alpha-aluminum(III) oxide, (0001) facet, 4.4 Å film / HSE06@PBE / ionisation energy 6.92 eV